According to HSE06, Ge on Si's site next to interstitial C in diamond cubic Si in Fd-3m (charge -1, spin 1/2, about Cs symmetry, nucleus: Si with 4 Si at 2.32 to 2.36 Å, 3.69 Å from the atom with the most spin, mean of 2 alike) has a net unpaired spin inside the atomic Voronoi polyhedron of 0.027 electrons, a net s-electron spin within the atom's projector augmented-wave sphere of 0.003 electrons, a l = 1 component of the spin population in the atom's PAW sphere of 0.006 electrons and an integrated d spin density inside the atomic PAW sphere of 0.001 electrons.